Computed values

MgHfTiAg intermetallic in Cmm2; MACE-MPA-0 (machine-learned potential); bulk modulus K 82 GPa
CaPo in Fm-3m; GAM; bulk modulus K 28 GPa
TaSi2C3 in Cmc21; PET-OMat-S (machine-learned potential); bulk modulus K 205 GPa
Na2AgI2Cl in Immm; GGA-PBEsol; bulk modulus K 23 GPa